{"formula": "Lu3YSi4", "sg": "Cm", "xc": "BLYP", "calculated band-gap energy [eV]": 0.00}
{"formula": "CaPtGe", "sg": "P21/c", "case": "(001) surface, 7.0 Å film", "xc": "HSE06", "calculated band-gap energy [eV]": 0.00}
{"formula": "CuK2Rb3AsP", "sg": "R3m", "xc": "HSE06", "calculated band-gap energy [eV]": 1.43}
{"formula": "MnGeTe3", "sg": "R-3", "xc": "HSE12", "calculated band-gap energy [eV]": 0.00}
{"formula": "Sr6GeN2", "sg": "C2/m", "case": "(010) face, slab thickness = 10.5 Å", "xc": "HSE06", "calculated band-gap energy [eV]": 0.00}
{"formula": "Al5Rh4Ru", "sg": "P4/mmm", "xc": "LDA", "calculated band-gap energy [eV]": 0.00}
{"formula": "Ag2YbSi2", "sg": "I4/mmm", "case": "(100) face, slab thickness = 4.1 Å", "xc": "HSE06", "calculated band-gap energy [eV]": 0.00}
{"formula": "MoV2", "sg": "I4/mmm", "case": "(110) face, slab thickness = 12.8 Å", "xc": "LDA", "calculated band-gap energy [eV]": 0.00}
{"formula": "In3CuRh2La3", "sg": "P-62m", "case": "(10-10) face, slab thickness = 6.5 Å", "xc": "HSEsol", "calculated band-gap energy [eV]": 0.00}
{"formula": "Nb2Mo2O11", "sg": "R-3m", "xc": "HSE12", "calculated band-gap energy [eV]": 4.06}
{"formula": "Zn2K2Rb2SiGe", "sg": "Amm2", "xc": "r²SCAN", "calculated band-gap energy [eV]": 0.61}
{"formula": "AlBa2SiP", "sg": "P21/m", "case": "(010) face, slab thickness = 17.3 Å", "xc": "HSE12", "calculated band-gap energy [eV]": 0.74}